Calculated properties

- CdSn$_{4}$S$_{2}$Te$_{3}$ (I4mm), at 1 GPa: r2SCAN meta-GGA a 4.280 Å, cell parameter along the c axis 30.96 Å, density ρ 6.056 g/cc, average distance from each atom to its closest neighbor 2.856 Å, avg. 1NN shell distance (Cd site) 2.686 Å
- Mo$_{2}$O$_{3}$S$_{3}$ (Cmm2): r2SCAN+rVV10 formation energy per atom -1.07 eV/atom
- Re$_{2}$Al (I4/mmm): DFT (PBE) average volume per atom 14.4 Å³ per atom
- rock-salt titanium(III) nitride (Fm-3m): DFT (PBEsol) (remark: without LO-TO splitting) highest-frequency Γ mode without LO–TO splitting 536 cm⁻¹
- Sn$_{2}$GeSi (P3m1): DFT (PBEsol) mean density of states in a window of roughly ±0.2 eV centred on E$_{F}$ 0.145 states/eV per atom
- LuZnAlC$_{2}$ (P-4m2): PET-OMAD-S (machine-learned potential) average volume per atom 13.8 Å³ per atom
- In$_{5}$ScN$_{6}$ (P31m), on the lattice of In5AlN6: r2SCAN meta-GGA C$_{13}$ 137.9 GPa, C$_{33}$ 245.5 GPa, C$_{44}$ 46.12 GPa, polycrystalline Poisson's ratio ν (Hill average) 0.374, v$_{L}$ (polycrystal) 6.049 km s⁻¹, shear sound speed (polycrystalline) 2.712 km s⁻¹
- Sc$_{2}$GaAlO$_{6}$ (R3): rSCAN computed band gap 5.43 eV